Simulation summary

La3ZnAg2 (space group P-3m1) was studied in PBE (remark: doubtful: it includes the strain energy of another functional's geometry), where its mixing energy relative to LaZn and LaAg in the Pm-3m structure equals 9.687 meV per atom.